Within ωB97M-V//ωB97X-D3(BJ), the gas-phase reaction Ta(CH3O)5 + N2H4 → Ta(NH2NH)(CH3O)4 + CH3OH is found to have an Eckart-barrier tunneling enhancement factor at the highest saddle point at 100 °C of 1, an Eckart-barrier tunneling enhancement factor at the highest saddle point at 200 °C of 1, an Eckart-barrier tunneling enhancement factor at the highest saddle point at 300 °C of 1 and an Eckart-barrier tunneling enhancement factor at the highest saddle point at 400 °C of 1.
Within ωB97M-V//ωB97X-D3(BJ), the gas-phase ligand exchange NbBr5 + SiCl4 → NbBr4Cl + SiBrCl3 is found to have an Eckart-barrier tunneling enhancement factor at the highest saddle point at 100 °C of 1, an Eckart-barrier tunneling enhancement factor at the highest saddle point at 200 °C of 1, an Eckart-barrier tunneling enhancement factor at the highest saddle point at 300 °C of 1 and an Eckart-barrier tunneling enhancement factor at the highest saddle point at 400 °C of 1.